Within B2GP-PLYP-D3(BJ)//ωB97X-D3(BJ), the gas-phase dissociative electron attachment e⁻ + CH3Br → CH3 + Br⁻ (remark: not checked against measurements) is found to have a 0 K thermochemical threshold energy of -0.39 eV.

Within DFT-r2SCAN, the 12 O atoms (those within 4 Å of the defect) at an O vacancy holding one H (charge -1; as H on metal; the missing O was bonded to 1 In, 1 Ga and 2 Zn; nearest metals Ga at 1.7 Å, Zn at 2.1 Å, In at 2.5 Å, Zn at 2.9 Å and Zn at 3.5 Å) in amorphous In-Ga-Zn oxide (In:Ga:Zn = 4:2:3) (remark: not checked against measurements; a learned potential made the glass; it may ionize in a larger cell; metals trap two of the electrons, and in HSE06 such forms are almost never as stable as charge +1; without the cell's charged background, about 0.2 eV higher per unit of positive charge) is found to have a mean O 1s ΔBE (initial state, same atoms, defective minus defect-free) of 0.07 eV.

CH4 adsorbed on OH-terminated amorphous SiO2 (4.1 OH nm⁻²) (coverage 0.69 per nm², intact) was studied in r²SCAN+rVV10 (remark: one small patch, and a learned potential made the glass; the surface is metastable, as it has a lower form), where its deformation energy of the substrate equals 0.00 eV, its E_def(adsorbate) equals 0.00 eV, its interaction energy of the strained adsorbate and surface in the distortion/interaction analysis equals -0.23 eV, its non-local van der Waals contribution to the adsorption energy equals -0.11 eV, its adsorption-induced change in zero-point energy equals 0.04 eV and its highest adsorbate harmonic frequency equals 3141 cm-1.

Bis(cyclopentadienyl)ruthenium adsorbed on amorphous Ta2O5 film surface with an areal OH density of 4.7/nm² (1.27 nm² cell) was studied in transition-state theory on rev-vdW-DF2//r²SCAN+rVV10 (remark: not checked against measurements; one patch of a glass that a learned potential made; the slab has a lower form), where its Arrhenius desorption activation energy of the intact molecule at 250 °C equals 0.84 eV, its log10 of the first-order rate constant for molecular desorption in s⁻¹ at 150 °C equals 6.7, its log10 of the first-order rate constant for molecular desorption in s⁻¹ at 250 °C equals 8.6, its log10 of the first-order rate constant for molecular desorption in s⁻¹ at 350 °C equals 9.9 and its log10 of the first-order rate constant for molecular desorption in s⁻¹ at 450 °C equals 10.8.